First-principles data

With HSE06, we obtain for Si-site Ir in beta-silicon nitride (charge -2, spin 1/2, about C1 symmetry, nucleus: Si with 4 N at 1.64 to 1.76 Å, 3.12 Å from the atom with the most spin) (remark: the ground state is unsure; the isotropic part lacks core polarization) an isotropic ²⁹Si hyperfine coupling a of 7.75 MHz and an axial ²⁹Si hyperfine coupling b (A∥ = a + 2b) of -1.16 MHz. Calculations on Si diffusion along the coincidence interface of Cu(111) with bcc Ta(110) (14:10 interface supercell, azimuthal rotation 10.2°, misfit strain of 3.1% and -2.7% taken up by Ta) with RPBE (remark: the same calculation in r2SCAN missed its lab check; an idealized interface) yield an energy of the substitutional Si above the most stable state of Si there of 0.00 eV, an energy of the pair of substitutional Si and a vacancy on Cu sites above the most stable state of Si there of 0.43 eV and an energy of the Si interstitial or interstitialcy above the most stable state of Si there of 0.76 eV. Calculations on an O atom (bonded to C, and to Pd of the surface; accepting an H bond from O) of intact adsorbed hexafluoroacetylacetone (enol) on bare Pd(111) surface (coverage = 0.95/nm2) with RPBE ΔSCF on r2SCAN+rVV10 geometries (remark: not checked against measurements) yield a core-level O 1s binding-energy shift (relative to O bonded to C in gaseous Hhfac, after adding the adsorbate-free surface's work function) of -3.36 eV. With HSE06, we obtain for O_i near the a-HfO2/a-In3GaZn2O8 interface (located 0.3 Å from interface 2 within a-In3GaZn2O8, at q = 0 bonded to 1 Hf + 1 In + 1 O, at q = -2 bonded to 2 Hf + 1 In) (remark: one site in one model; the glass itself may hold the carrier; its depth differs with its charge; this method missed its lab check; includes rebonding) a mass-weighted displacement ΔQ between the charge states (0/-2) of 21.2 amu^½ Å. With PBEsol ΔSCF on r2SCAN+rVV10 geometries, we obtain for a surface In atom (bonded to 5 O, and to Cl of the adsorbate; 0.9 Å below the adsorbate-free surface's top heavy atom; one of 2 alike) beside reacted TiCl4 (split into Cl3Ti (on In and O) and Cl (on In)) on pristine bixbyite-type In2O3(111) (coverage = 0.56/nm2) (remark: its lab check passed, but had no case like this; other products may be lower) a core-level In 3d5/2 binding-energy shift (relative to the substrate's own line) of 0.30 eV. With HSE06, we obtain for a defect pair of O-site F and Hf-site Zr in hafnia in Pca21 (charge 0, spin 1/2, on the O site with 3 Hf at a mean 2.10 Å, about C1 symmetry, nucleus: Hf with 7 O at 2.06 to 2.25 Å, 3.22 Å from the atom with the most spin) (remark: hardly checked against measurements for such a metal; the electron may be partly the host's own; the isotropic part lacks core polarization) an isotropic ¹⁷⁷Hf hyperfine coupling a of -10.0 MHz and an axial ¹⁷⁷Hf hyperfine coupling b (A∥ = a + 2b) of 3.30 MHz. Calculations on the reaction HCOOH* → COOH* + H* on Ir(111) precovered with 1.9 acac per nm² (1.61 nm² cell, acac: acetylacetonate) with optB88-vdW//rev-vdW-DF2 (remark: the same calculation in rev-vdW-DF2 missed its lab check on clean surfaces' barriers; any barrier to entering the layer is left out) yield an energy of the transition state relative to the gas-phase reactant of -0.27 eV. With r2SCAN+rVV10, we obtain for the reaction Al-O + NH3 → Al-NH2 + H-O of one molecule with one Al-O bond in amorphous Al2SiO5 (at one 1.7 Å bond picked for a low transition state, with the attacked Al bonded to 4 O, and the leaving O to 2 Al at an angle of 126° to the bond) (remark: a learned potential made the glass; other bonds change too) a zero-point correction to the energy of the molecule beside the bond before it reacts (relative to the free gas and the empty glass) of 0.17 eV. Calculations on an added Ta atom in a-Ni50Zr50 (inserted into the largest voids, then relaxed, average over sites) with r²SCAN (remark: not checked against measurements; a learned potential made the glass) yield a solution energy (against bulk Ta) of 0.62 eV and a solution energy at the easiest hop's saddle (against bulk Ta) of 1.97 eV. Calculations on the reaction SiHCl3* → SiCl3* + H* on Si-terminated IrSi(011) (axes b < a < c) precovered with 2.5 CH2CHCH2 per nm² (slab cell with a surface area of 1.57 nm²) with RPBE//rev-vdW-DF2 (remark: the saddle has no imaginary mode on a rigid slab; the reactant is unbound in this method, so this means little) yield an activation barrier from the adsorbed reactant of 1.36 eV. Calculations on a V_O carrying 2 extra H atoms near the HfO2/Ge(001) heterointerface (a-HfO2, 0.4 Å from interface 1 = upper Ge(001) surface in contact with HfO2) with HISS (remark: one site in one model; includes a wider rearrangement of the stack; the carrier is trapped on other atoms nearby; not checked against measurements) yield a binding energy (positive if bound) relative to 2 free H atoms (charge +1 before and after) of 6.23 eV. Calculations on an As dangling bond (backed by one As, one Ga and one In) with added NH2 near the interface of Al2O3 on As-terminated In0.5Ga0.5As(001) (depth 1.3 Å in In0.5Ga0.5As from interface 2, between its lower As-terminated (001) face and Al2O3) with r²SCAN (remark: one site in one model; the site was built around H, so may be tight; a lower structure may be missing; the passivant also bonds to other atoms; its depth differs with its charge; not checked against measurements) yield a passivation reaction energy (negative if exothermic) exchanging atoms with N2 molecules and H2 molecules (Fermi level at mid-gap of In0.5Ga0.5As) of -1.05 eV and a passivation reaction energy (negative if exothermic) from NH3, releasing 1/2 H2 (Fermi level at mid-gap of In0.5Ga0.5As) of -0.06 eV. With r²SCAN, we obtain for an In atom (bonded to 5 O at 2.08 to 2.20 Å) in non-crystalline In–Ga–Zn oxide with [In]:[Ga]:[Zn] = 2:1:2 (no defects, quench #5) (remark: such values missed their lab check, which had only other elements; a learned potential made the glass) a quadrupole coupling C_Q of ¹¹⁵In of 126 MHz and a field-gradient asymmetry η of 0.55. Calculations on a defect pair of B-site Be and a missing N atom in h-boron nitride (at the measured lattice, charge -1, spin 1/2, about C2v symmetry, nucleus: B with 2 N at 1.47 to 1.52 Å, with the most spin, mean of 2 alike) with HSE06 (remark: in a test radical the isotropic part was over 25% off the all-electron value) yield a principal ¹¹B hyperfine value (smallest in size) of -3.24 MHz, a principal ¹¹B hyperfine value (middle in size) of -4.55 MHz, a principal ¹¹B hyperfine value (largest in size) of 47.1 MHz and a core-polarization part of the isotropic ¹¹B hyperfine coupling of -23.7 MHz. Calculations on gaseous NbOCl2 (name: dichlorooxoniobium) with binary-encounter-Bethe (BEB) theory on G0W0 levels//ωB97X-D3(BJ) (remark: not checked against measurements) yield a peak total electron-impact ionization cross section of 12.5 Å² and an electron energy at the peak of the ionization cross section of 75 eV. Calculations on a Zn atom (bonded to 4 O; 2.45 Å from the defect) at interstitial H (charge +1; as a hydroxyl; nearest metals In at 2.4 Å, Zn at 2.4 Å, Zn at 2.5 Å, Zn at 2.6 Å and Zn at 2.7 Å) in non-crystalline In–Ga–Zn oxide with [In]:[Ga]:[Zn] = 2:1:3 with LAK on r2SCAN geometries (remark: such values missed their lab check; a learned potential made the glass; the sign means little, as η is near 1) yield a quadrupole coupling C_Q of ⁶⁷Zn of 15.3 MHz.